Q: What does HSE06@PBE give for a (11-20)-oriented ZnCdSeTe surface (space group R3m) (19.7 Å thick)?
A: The CBM depth below vacuum is 4.18 eV.

Q: What does PBEsol give for a (110)-oriented KCsSe surface (space group F-43m) (5.7 Å thick)?
A: The CBM depth below vacuum is 1.39 eV.

When GaP (cubic, F-43m) is measured, the electron affinity is 4 eV.
Task: estimate the PBEsol+D3(BJ) result for a (11-20)-oriented hexagonal GaP surface (9.7 Å thick).
Answer: CBM depth below vacuum 3.88 eV

Q: What does HSE06@PBE give for a (010)-oriented GaIn2P2As surface (space group Imm2) (18.3 Å thick)?
A: The CBM depth below vacuum is 3.73 eV.

Q: What does PBE+D3(BJ) give for an atomically thin sheet of SnHf2S6 (space group C2/m) (2 ML)?
A: The CBM depth below vacuum is 5.50 eV.

Experiment gives CaO (Fm-3m) an electron affinity of 0.8 eV (approximate).
Task: estimate the r2SCAN result for a (110)-oriented CaO surface (13.7 Å thick).
Answer: CBM depth below vacuum 1.10 eV

Q: What does PW91 give for a (111)-oriented LaB6 surface (space group Pm-3m) (4.8 Å thick)?
A: The CBM depth below vacuum is 3.87 eV.

Q: What does PBEsol give for a (001)-oriented MgNaAs surface (space group P4/nmm) (14.2 Å thick)?
A: The CBM depth below vacuum is 1.97 eV.